DFT results

TiAl (P4/mmm), Cl trapped at a vacancy of Al, Cl next to 4 Ti and 4 Al / PBEsol on rescaled r2SCAN geometries (remark: not checked against measurements; run without spin, though r2SCAN would give the crystal moments) / binding energy of interstitial chlorine to the vacancy excluding ZPE (positive for attraction): 3.26 eV / vacancy trap binding energy for the chlorine interstitial (attraction positive, r2SCAN ZPVE included): 3.29 eV
ruthenium oxide (P4_2/mnm), Cl at a vacancy trap on the O sublattice, 3 Ru and 5 O around the chlorine atom / r2SCAN+rVV10 on rescaled r2SCAN geometries (remark: not checked against measurements; run without spin, though r2SCAN would give the crystal moments) / binding energy of interstitial chlorine to the vacancy excluding ZPE (positive for attraction): 6.47 eV / vacancy trap binding energy for the chlorine interstitial (attraction positive, r2SCAN ZPVE included): 6.46 eV
IrO2 (P42/mnm), Cl trapped at a vacancy of O, Cl next to 3 Ir and 5 O / PBEsol on rescaled r2SCAN geometries (remark: not checked against measurements) / binding energy of interstitial chlorine to the vacancy excluding ZPE (positive for attraction): 6.41 eV / vacancy trap binding energy for the chlorine interstitial (attraction positive, r2SCAN ZPVE included): 6.41 eV
Nb4N3 (I4/mmm), Cl at a vacancy trap on the Nb sublattice, energetically preferred Nb site, 5 Nb and 8 N in the coordination shell of Cl / r2SCAN+rVV10 on rescaled r2SCAN geometries (remark: not checked against measurements) / binding energy of interstitial chlorine to the vacancy excluding ZPE (positive for attraction): 2.84 eV / vacancy trap binding energy for the chlorine interstitial (attraction positive, r2SCAN ZPVE included): 2.85 eV